Task: estimate the LDA result for tetragonal tantalum monoarsenide (TaAs) [#109] (+4.5% shear, axes [001] and [110]).
Answer: energy relative to the unstrained cell 9.765 meV/atom and shear stress 4.324 GPa

Task: estimate the SevenNet-0 (machine-learned potential) result for Ba2IrNiO6 [Fm-3m] (remark: without LO-TO splitting).
Answer: highest zone-center phonon frequency 669 cm⁻¹